First-principles data

HfZrTi₂N₄ (No. 2), vanadium replacing Ti, 1 out of 8 | r²SCAN | a: 3.123 angstrom | b lattice parameter: 5.350 angstrom | c lattice constant: 5.418 angstrom | average distance from the impurity site to the 6 nearest atoms: 2.182 angstrom | change in cell volume per atom: -0.433 %
Cu₂InGaO₄ (No. 164), Ge replacing In, 1 out of 4 | PBEsol | a: 3.104 angstrom | c lattice constant: 11.52 angstrom | average distance from the impurity site to the 6 nearest atoms: 1.945 angstrom | change in cell volume per atom: -1.512 %
W5Mo (Cmmm) | PBE | a: 3.176 angstrom | b lattice parameter: 4.498 angstrom | c lattice constant: 13.49 angstrom | mass density: 17.49 g cm⁻³ | mean nearest-neighbour (NN) spacing: 2.749 angstrom | shortest interatomic distance: 2.745 angstrom
SrH2 (Fm-3m) | PBE | a: 5.865 angstrom | mass density: 2.951 g cm⁻³ | mean nearest-neighbour (NN) spacing: 2.540 angstrom | shortest interatomic distance: 2.540 angstrom; vs measured: SrH2 (distorted PbCl2 type, Pnma): density = 3.27 g/cm³
HfWN₂ (No. 187) | PBE | a: 3.654 angstrom | c lattice constant: 4.401 angstrom | mass density: 12.74 g cm⁻³ | mean nearest-neighbour (NN) spacing: 2.109 angstrom | shortest interatomic distance: 2.109 angstrom
bcc molybdenum, substitutional Re atom, with 12.5% rhenium | PBE | a: 3.155 angstrom | average distance from the impurity site to the 8 nearest atoms: 2.733 angstrom | change in cell volume per atom: -0.692 %
Co (cobalt), slab model of the (0001) surface, ~10 Å thick | PBEsol | a: 2.451 angstrom | mean nearest-neighbour (NN) spacing: 2.412 angstrom | geometric thickness (center to center of the outermost atoms): 7.916 angstrom
Ga₃AlAsP₂Sb (No. 39) | PBEsol | a: 8.019 angstrom | b lattice parameter: 8.018 angstrom | c lattice constant: 11.29 angstrom